Calculated properties

C₁₀H₁₄N₃NaO₅S (#2); r2SCAN+rVV10; 2p orbital population per C atom (occupied states): 2.6; occupied C 2p band center relative to the valence band maximum: -5.57 eV; 2p orbital population per O atom (occupied states): 4.8; occupied O 2p band center relative to the valence band maximum: -4.12 eV; 2p orbital population per N atom (occupied states): 3.6; occupied N 2p band center relative to the valence band maximum: -5.64 eV
Hg₂KBr₄ (#1); r2SCAN+rVV10; 3p orbital population per K atom (occupied states): 6.0; occupied K 3p band center relative to the valence band maximum: -12.34 eV; 5d orbital population per Hg atom (occupied states): 9.9; occupied Hg 5d band center relative to the valence band maximum: -5.71 eV; 4p orbital population per Br atom (occupied states): 5.6; occupied Br 4p band center relative to the valence band maximum: -1.57 eV